crystal & space group & functional & remark & result \\
\hline
Hg1 S2 Zr1 & R$\bar{3}$m & r²SCAN & - & orientationally averaged effective hole mass (harmonic average) 0.942 m_e \\
Ba4 Cl1 F1 N2 & R$\bar{3}$m & PBEsol & - & orientationally averaged effective hole mass (harmonic average) 2.416 m_e; polycrystalline shear modulus in the Voigt-Reuss-Hill approximation 22.09 GPa; polycrystalline Young's modulus (Hill) 57.64 GPa; second-order elastic constant C$_{11}$ 81.33 GPa; second-order elastic constant C$_{12}$ 33.55 GPa \\
Ag1 Al1 Se1 Te1 & I2$_1$2$_1$2$_1$ & PBEsol & - & orientationally averaged effective hole mass (harmonic average) 0.304 m_e; polycrystalline shear modulus in the Voigt-Reuss-Hill approximation 17.23 GPa; polycrystalline Young's modulus (Hill) 46.70 GPa; highest zone-center phonon frequency of the computed cell 338.3 cm^-1; formation energy referenced to the I$\bar{4}$2d phases of AgAlTe$_2$ and AgAlSe$_2$ 15.16 meV per atom; isotropic Poisson ratio (VRH) 0.355 \\
Ca3SbBrCl2 & P4/mmm & r²SCAN & - & orientationally averaged effective hole mass (harmonic average) 0.392 m_e; highest zone-center phonon frequency of the computed cell 264.3 cm^-1; formation energy referenced to the Pm$\bar{3}$m phases of Ca$_3$SbBr$_3$ and Ca$_3$SbCl$_3$ 2.479 meV per atom \\
Cu2 In2 S2 Se3 Zn1 & Cm & r²SCAN+D3(BJ)-ATM & - & orientationally averaged effective hole mass (harmonic average) 0.270 m_e; formation energy referenced to the Cm phases of Cu$_2$ZnIn$_2$S$_5$ and Cu$_2$ZnIn$_2$Se$_5$ 1.307 meV per atom \\
Ca1 Ga2 O4 & P2$_1$ & r²SCAN+D4 & - & orientationally averaged effective hole mass (harmonic average) 1.763 m_e \\
Cs1 F6 Sn1 Tl1 & P312 & PBEsol & doubtful & orientationally averaged effective hole mass (harmonic average) 5.098 m_e \\
SnBiO2I & I4mm & r²SCAN+rVV10 & doubtful & orientationally averaged effective hole mass (harmonic average) 1.211 m_e \\
Zn4HfSn3O12 & P-1 & r²SCAN & doubtful: two programs disagree under PBEsol & orientationally averaged effective hole mass (harmonic average) 2.290 m_e \\
As1 Ba1 Hg1 Rb1 & F$\bar{4}$3m & TASK & - & orientationally averaged effective hole mass (harmonic average) 0.416 m_e \\
K1 La1 O6 Sn2 & C2/m & r²SCAN & doubtful & orientationally averaged effective hole mass (harmonic average) 4.852 m_e \\
I6 Mn1 Na2 Sn1 & R3 & HISS & - & orientationally averaged effective hole mass (harmonic average) 0.712 m_e; polycrystalline shear modulus in the Voigt-Reuss-Hill approximation 7.70 GPa; polycrystalline Young's modulus (Hill) 20.43 GPa; second-order elastic constant C$_{11}$ 28.96 GPa; second-order elastic constant C$_{12}$ 13.69 GPa; second-order elastic constant C$_{13}$ 15.35 GPa \\
YGa4AlAs6 & P3m1 & vdW-DF3-opt1 & - & orientationally averaged effective hole mass (harmonic average) 0.194 m_e \\
Ca1 S1 Se1 Zn1 & Pmm2 & r²SCAN & doubtful & orientationally averaged effective hole mass (harmonic average) 1.472 m_e \\
Al2 As1 Ga1 P2 & I$\bar{4}$m2 & LDA (VWN) & - & orientationally averaged effective hole mass (harmonic average) 0.250 m_e \\
AgCuAl2O4 & P-6m2 & LDA (VWN) & doubtful & orientationally averaged effective hole mass (harmonic average) 7.126 m_e \\